Calculated properties

ordered VW0.5Mo0.5 (F-43m)
functional: DFT (r2SCAN)
bulk modulus K: 245 GPa

Tl4CaCl6 (R-3c)
functional: r2SCAN+rVV10
bulk modulus K: 24 GPa

Tl2TiO3 (Pnma)
functional: DFT (r2SCAN)
bulk modulus K: 26 GPa

Mg2HgZn2Se5 (I-4m2)
functional: DFT (r2SCAN)
bulk modulus K: 55 GPa

Ag3SnTe3 (R-3)
functional: r2SCAN+rVV10
bulk modulus K: 41 GPa

AgBe15Ge16P32 (P-4)
functional: DFT (r2SCAN)
bulk modulus K: 90 GPa

Ti5Co (Cmcm)
functional: DFT (r2SCAN)
bulk modulus K: 131 GPa

LaInSe3 (Pnma)
functional: r2SCAN+rVV10
bulk modulus K: 72 GPa

Ag2ZnSiTe3S (Cm)
functional: DFT (r2SCAN)
bulk modulus K: 50 GPa

YW15Ru48 (Fmm2)
functional: DFT (r2SCAN)
bulk modulus K: 313 GPa

Ba3Nb2S7 (I4/mmm)
functional: DFT (r2SCAN)
bulk modulus K: 74 GPa

Y4Zn3Al (Pmmm)
functional: DFT (r2SCAN)
bulk modulus K: 66 GPa

antiperovskite La3AlN (Pm-3m)
functional: DFT (r2SCAN)
bulk modulus K: 69 GPa

LaOs4Ge6 (I-42m)
functional: DFT (r2SCAN)
bulk modulus K: 170 GPa

luzonite-type In0.25Ga0.75P
functional: DFT (r2SCAN)
bulk modulus K: 82 GPa

YRhIn (P-62m)
functional: DFT (r2SCAN)
bulk modulus K: 106 GPa